Calculated properties

| Formula | Space group | Case | Method | Remark | Net magnetic moment [μB/atom] | expt. |
|---|---|---|---|---|---|---|
| Hf1 Mo1 O6 W1 | P312, no. 149 | - | GGA-PBEsol | doubtful | 0.2 | - |
| cobaltous oxide (CoO) | Cmc2_1, no. 36 | - | DFT-LDA | - | 0.0 | - |
| Ge1 S4 Se2 V2 | P-3m1, no. 164 | - | HSE | - | 0.2 | - |
| Ga2 V1 Zn1 | P4/mmm, no. 123 | - | GGA-PBEsol | - | 0.1 | - |
| MnTe | Cmc21 | +1.6% uniaxial strain along [100] | DFT-LDA | - | 0.0 | - |
| Fe3 O1 Pd1 | Pm-3m, no. 221 | - | r²SCAN | - | 1.8 | - |
| Ni2Li | P-3m1 | - | r²SCAN | doubtful | 0.4 | - |
| Cd2 Fe3 Si1 | R-3m, no. 166 | +2.4% biaxial strain in the (0001) plane, other dimensions held | DFT-LDA | - | 0.9 | - |
| Co1 Ni1 Si2 Zr1 | I-4m2, no. 119 | -1% uniaxial strain along [001] | HISS | - | 0.3 | - |
| L10 CoPd | - | - | r²SCAN+rVV10 | - | 1.2 | CoPd (phase not stated): saturation moment per atom 1.16 μB |
| Ag1 Co2 Ru1 | P3m1, no. 156 | at 3 GPa | optB86b-vdW | - | 0.7 | - |
| Cd1 F6 Rh1 | R-3, no. 148 | - | mBEEF | - | 0.1 | - |
| 1T-manganese diselenide | - | +1.5% biaxial strain in the (0001) plane | MS-PBEl | - | 1.0 | MnSe2 (P-3m1): saturation moment per atom 1.3 μB (monolayer, film, approximate, MBE-grown on GaSe-seeded GaAs) |
| Cs2 Cu1 F6 Pb1 | Fm-3m, no. 225 | - | TM | - | 0.1 | - |
| ordered Fe4CoSn0.5Si0.5 | I4/mmm, no. 139 | - | HSE | - | 2.2 | - |
| V2MnRu3 | P4/mmm | - | r²SCAN | not the ground state | 0.8 | - |